Crystal & Case & Functional & Remark & IR intensity per cell from the dynamic dipole normal to the surface [km/mol] \\
\hline
hydroxylated (101) face of α-cristobalite SiO$_2$ with 4.9 OH nm⁻² present as single silanols & band of the antisymmetric deformation of CH3 bonded to Al (4 modes per cell) at the reacting site after the step O-SiMe3* + AlMe3 → O-AlMe2* + SiMe4 (earlier: SiMe3(NMe2) binds at O-H and loses NMe2 as HNMe2), in-plane cell area of 1.6 nm² & rev-vdW-DF2 & not checked against measurements; the product may have lower forms & 2.3 \\
bare Ge(100), with buckled dimers (p(2×2)) & band of the Mo-O stretch of O bonded to Mo (one mode per cell) at the reacting site after the step MoO2Cl2 → MoO2Cl* + Cl*, 1.3 nm² cell & r2SCAN+rVV10 & not checked against measurements; the product may have lower forms & 0.6 \\